DFT results

Crystal  Space group  System  Theory  Remark  Result
Ir  Fm-3m  free-standing 2.32 nm thick (110) film, 17 atomic layers, 300 K, current along [001]  RPBE on rescaled r²SCAN geometries  not checked against measurements  G$_{ball}$/W 38.7 G₀/nm; specific ballistic conductance G$_b$/A 1.28 ×10¹⁵ S/m²; ratio of ballistic conductance per cross-sectional area to that of the bulk 0.639; fraction of bulk conductivity at the same constant scattering time 0.377
Ru  P6$_3$/mmc  free-standing 2.99 nm thick (0001) film, 14 atomic layers, with 7.9 N atoms/nm² adsorbed in an ordered layer on the top face, 300 K, current along [1-100]  r2SCAN  not checked against measurements  ballistic conductance per width G/W at -0.2 eV relative to the Fermi level 49.5 G₀/nm; ballistic conductance per width G/W at -0.1 eV relative to the Fermi level 50.8 G₀/nm; ballistic conductance per width G/W at +0.1 eV relative to the Fermi level 51.4 G₀/nm; ballistic conductance per width G/W at +0.2 eV relative to the Fermi level 52.6 G₀/nm
Co-Al compound CoAl  Pm$\bar{3}$m  free-standing 0.41 nm thick (111) film, 5 atomic layers, both faces Al-terminated, 300 K, current along [1-21]  RPBE on rescaled PBEsol geometries  not checked against measurements  ballistic conductance per width G/W at -0.2 eV relative to the Fermi level 5.05 G₀/nm; ballistic conductance per width G/W at -0.1 eV relative to the Fermi level 5.42 G₀/nm; ballistic conductance per width G/W at +0.1 eV relative to the Fermi level 3.20 G₀/nm; ballistic conductance per width G/W at +0.2 eV relative to the Fermi level 3.66 G₀/nm
Al  Fm$\bar{3}$m  free-standing 0.69 nm thick (111) film, 3 atomic layers, 300 K, current along [10-1]  PBEsol on rescaled r²SCAN geometries  not checked against measurements  ballistic conductance per width G/W at -0.2 eV relative to the Fermi level 10.4 G₀/nm; ballistic conductance per width G/W at -0.1 eV relative to the Fermi level 10.1 G₀/nm; ballistic conductance per width G/W at +0.1 eV relative to the Fermi level 11.4 G₀/nm; ballistic conductance per width G/W at +0.2 eV relative to the Fermi level 11.6 G₀/nm
Mo3Al  Pm-3n  free-standing 0.46 nm thick (111) film, 7 atomic layers, both faces Al-terminated, 300 K, current along [1-21]  PBEsol + non-self-consistent spin-orbit coupling on rescaled r²SCAN geometries  not checked against measurements  ballistic conductance per width G/W at -0.2 eV relative to the Fermi level 1.15 G₀/nm; ballistic conductance per width G/W at -0.1 eV relative to the Fermi level 2.05 G₀/nm; ballistic conductance per width G/W at +0.1 eV relative to the Fermi level 2.35 G₀/nm; ballistic conductance per width G/W at +0.2 eV relative to the Fermi level 2.38 G₀/nm
NiSi$_2$ (nickel silicide)  Fm$\bar{3}$m  free-standing 2.18 nm thick (111) film, 21 atomic layers, both faces Si-terminated and cut 0.78 Å above the next Ni layer, 300 K, current along [1-21]  r2SCAN  not checked against measurements  ballistic conductance per width G/W at -0.2 eV relative to the Fermi level 12.2 G₀/nm; ballistic conductance per width G/W at -0.1 eV relative to the Fermi level 12.7 G₀/nm; ballistic conductance per width G/W at +0.1 eV relative to the Fermi level 15.2 G₀/nm; ballistic conductance per width G/W at +0.2 eV relative to the Fermi level 15.8 G₀/nm
Cu  Fm$\bar{3}$m  free-standing 1.39 nm thick (110) film, 11 atomic layers, 300 K, current along [1-10]  PBEsol on rescaled r²SCAN geometries  not checked against measurements  ballistic conductance per width G/W at -0.2 eV relative to the Fermi level 20.8 G₀/nm; ballistic conductance per width G/W at -0.1 eV relative to the Fermi level 21.2 G₀/nm; ballistic conductance per width G/W at +0.1 eV relative to the Fermi level 21.5 G₀/nm; ballistic conductance per width G/W at +0.2 eV relative to the Fermi level 22.1 G₀/nm
PtAl  P213  free-standing 0.69 nm thick (110) film, 12 atomic layers, both faces Al-terminated and cut 0.65 Å above the next Al/Pt layer, 300 K, current along [1-10]  PBEsol + non-self-consistent spin-orbit coupling on rescaled r²SCAN geometries  not checked against measurements  G$_{ball}$/W 4.53 G₀/nm; specific ballistic conductance G$_b$/A 0.510 ×10¹⁵ S/m²; ratio of ballistic conductance per cross-sectional area to that of the bulk 2.55; fraction of bulk conductivity at the same constant scattering time 1.93